DFT results

r2SCAN+rVV10 gives the reaction Si-O + NH3 → Si-NH2 + H-O of one molecule with one Si-O bond in porous organosilicate glass (SiCOH) with two methyl groups to three Si (modelled as Si27C18O45H54) (at one 1.64 Å bond picked for a low transition state, with the attacked Si bonded to 3 O and 1 C, and the leaving O to 2 Si at an angle of 131° to the bond) (remark: this method missed its lab check on reaction energies; the glass is a bond-switching model) a Δ_rG at 25 °C and gas partial pressures of 1 bar each of 0.82 eV, a Δ_rG at 400 °C and gas partial pressures of 1 bar each of 1.42 eV and a Δ_rG at 900 °C and gas partial pressures of 1 bar each of 2.18 eV.